At the r2SCAN-L level, Pb_In in indium phosphate (space group I41/amd) (substitution level 1/8) shows a total spin moment ms of the cell of 1 μ_B and a largest on-site spin moment of 0.390 μ_B.

At the r²SCAN level, V_Pt (q = 0) in FeIr6Pt (space group P4/mmm) (periodic cell with 32 atoms) (remark: doubtful) shows a total spin moment ms of the cell of 13.9 μ_B.